DFT results

According to ωB97M-V/SMD//B3LYP-D4 with no outer waters, the water-solvated [Mg(C3H2O4)(H2O)4] complex (octahedral, singlet, ligand bound by 2 carboxyl O; ligand, in any protonation state: malonate) has a Mg IAO atomic charge of 1.65 e, an intrinsic atomic orbital charge on the malonate ligand of -1.85 e, an IAO group charge averaged over the water ligands of 0.05 e and an intrinsic atomic orbital (IAO) charge of the most positive hydrogen of 0.433 e.
According to ωB97M-V/SMD//B3LYP-D4 with no outer waters, the water-solvated [Mg(C4H4O6)(H2O)5] complex (octahedral, singlet, ligand bound by 1 carboxyl O, protonated at alcohol O ×2; ligand, in any protonation state: L-tartrate) has a Mg IAO atomic charge of 1.65 e, an intrinsic atomic orbital charge on the L-tartrate ligand of -1.68 e, an IAO group charge averaged over the water ligands of 0.01 e and an intrinsic atomic orbital (IAO) charge of the most positive hydrogen of 0.434 e.
According to ωB97M-V/SMD//B3LYP-D4 with no outer waters, the water-solvated [MgCl(OH)(H2O)4] complex (octahedral, singlet) has a Mg IAO atomic charge of 1.63 e, an IAO atomic charge of the chlorine ligand of -0.88 e, an IAO group charge averaged over the water ligands of 0.04 e, an intrinsic atomic orbital (IAO) charge of the hydroxo ligand of -0.90 e and an intrinsic atomic orbital (IAO) charge of the most positive hydrogen of 0.429 e.